formula	symmetry	method	remark	heat of formation [eV per atom]	experiment
RbYSTe	R3m	PBEsol	-	-1.6	-
Ta2Zr2GeSi	P4mm	r2SCAN	-	-0.3	-
In5GaP4Bi2	P3m1	PET-MAD-S 1.6 (machine-learned potential)	-	-0.2	-
Sc4As3Te	Cmmm	r²SCAN+rVV10	doubtful: it includes the strain energy of another functional's geometry	-1.6	-
Cd3HgSn4S4	Cm	PBEsol	-	-0.2	-
ZrCuAl2	P4/mmm	LDA	-	-0.4	-
NaScIn2Cl6	R3	r²SCAN+SOC	-	-1.8	-
FeB-type HfSi	Pnma	LDA	doubtful: it includes the strain energy of another functional's geometry	-0.9	formation enthalpy = -142 kJ/mol (298 K)